First-principles data

HfWO4 in P21 was studied in LDA, where its calculated largest spacing between adjacent energy levels near the Fermi level equals 2.451 eV and its calculated energy of the lowest unoccupied state relative to the highest occupied state equals 0.088 eV.